Calculated properties

compound	symmetry	case	method	remark	result
LiY2Zn8In intermetallic	Pmmm, no. 47	-	r2SCAN	-	N(E) within ~0.4 eV of EF 0.441 states/eV per atom
NbWMo2S8	Cm	-	r2SCAN	doubtful	N(E) within ~0.4 eV of EF 0.227 states/eV per atom
barium platinum phosphide (BaPtP)	P2_13, no. 198	-1.5% uniaxial strain along [111]	vdW-DF-C09	-	N(E) within ~0.4 eV of EF 0.398 states/eV per atom
Pt3 S1 Se7 Ti1	Pm, no. 6	at 3 GPa	PBE+D3(BJ)	doubtful	N(E) within ~0.4 eV of EF 0.265 states/eV per atom
ordered ZrS1.5Se0.5	P-6m2, no. 187	-	optB88-vdW	doubtful	N(E) within ~0.4 eV of EF 0.251 states/eV per atom
tungsten rhenium oxide (WRe3O12)	Pmm2, no. 25	-	AM05+U	doubtful	N(E) within ~0.4 eV of EF 0.358 states/eV per atom
hafnium nickel silicide (Hf2Ni3Si4)	Cmce, no. 64	+1% biaxial strain in the (001) plane	r2SCAN	-	N(E) within ~0.4 eV of EF 0.373 states/eV per atom; energy relative to the unstrained structure 2.912 meV/atom; average of the two in-plane principal stresses (tension taken as positive) 3.439 GPa
hafnium tungsten zirconium carbide (HfWZrC3)	P-3m1, no. 164	at 15 GPa	PBEsol	-	N(E) within ~0.4 eV of EF 0.251 states/eV per atom
As1 Ga2 N1	Cm, no. 8	-	WC	-	N(E) within ~0.4 eV of EF 0.072 states/eV per atom
V2C	Fd-3m	-	LDA	-	N(E) within ~0.4 eV of EF 0.914 states/eV per atom
VO2(B)	C2/m, no. 12	-3% uniaxial strain along [100], other dimensions held	vdW-DF-cx	-	N(E) within ~0.4 eV of EF 0.409 states/eV per atom; DOS spin polarization near EF 77.59 %; largest atomic spin magnetic moment 1.089 μB
calcium nickel phosphide (Ca2Ni6P5)	I4/mmm, no. 139	at 4 GPa	PBEsol	-	N(E) within ~0.4 eV of EF 0.531 states/eV per atom
B8 N7 P1	Pm, no. 6	-1.6% uniaxial strain along [010]	PBEsol	-	N(E) within ~0.4 eV of EF 0.016 states/eV per atom; energy relative to the unstrained structure 4.028 meV/atom; stress along the uniaxial loading direction (positive for tension) -12.01 GPa
Ga3N2P	P3m1	-	r²SCAN+D3(BJ)	-	N(E) within ~0.4 eV of EF 0.052 states/eV per atom
TiTaNbCo9 intermetallic	P4mm, no. 99	+2.4% biaxial strain in the (001) plane, other dimensions held	PBE	-	N(E) within ~0.4 eV of EF 1.193 states/eV per atom
AgCu2In intermetallic	P3m1, no. 156	-	r2SCAN	doubtful	N(E) within ~0.4 eV of EF 0.243 states/eV per atom